DFT results

According to r2SCAN+D4, Al5 As2 P3 (R3m) (ε_biax = +1.5% in the (0001) plane) has a calculated band gap Eg of 1.7 eV.
According to rev-vdW-DF2, Hg1 N1 Sc1 Zr2 (P4/mmm) has a calculated band gap Eg of 0.0 eV.
According to LDA, Ga2 Ta1 Zr3 (Fmm2) has a calculated band gap Eg of 0.0 eV.
According to DSH, Cl2 Cs1 I1 Li2 (P21/m) has a calculated band gap Eg of 7.8 eV.
According to HISS+SOC, Co1 Ni1 Zr4 (I422) has a calculated band gap Eg of 0.0 eV.
According to LDA, NaBO2 (Cmc21) (-3% uniaxial strain along [010]) (remark: doubtful: it relaxed to a cell whose proportions differ from the given one's by over 8%) has a calculated band gap Eg of 4.3 eV.
According to r2SCAN, Mo2 Nb3 Pd1 (P4/mmm) has a calculated band gap Eg of 0.0 eV.
At the evGW0@r2SCAN level, Br4 Ga2 Hg1 Pb1 (C2/m) shows a calculated band gap Eg of 2.3 eV.
According to HSE06, Au2 S1 Se3 Tl2 (Amm2) (remark: doubtful) has a calculated band gap Eg of 0.5 eV.
At the r2SCAN+rVV10 level, N3 O1 S2 Sc6 (C2/m) shows a calculated band gap Eg of 0.0 eV.
According to r2SCAN+SOC, Mg2LaPd2 (Fmmm) has a calculated band gap Eg of 0.0 eV.
According to r2SCAN0, Ba1 K2 S2 (I4/mmm) has a calculated band gap Eg of 3.9 eV.
According to r2SCAN, Al2 As1 Ga2 N5 (R3m) has a calculated band gap Eg of 0.0 eV.
According to HSE06, Cs2 F5 Ni1 (P4/mmm) (-3.6% [001] uniaxial strain) (remark: doubtful: two programs disagree under PBEsol) has a calculated band gap Eg of 3.5 eV.
According to r2SCAN+SOC, WCu3 (P63/mmc) has a calculated band gap Eg of 0.0 eV.
According to PBE0-1/3, Ba2 Nb1 O6 Rh1 (Fm-3m) has a calculated band gap Eg of 4.6 eV.